Calculated properties

Calculations on Pb_Si in stannite HgCu2SiTe4 in I-42m (1 in 4) with HSE (remark: doubtful: it includes the strain energy of another functional's geometry) yield a ΔE_sub of 0.45 eV.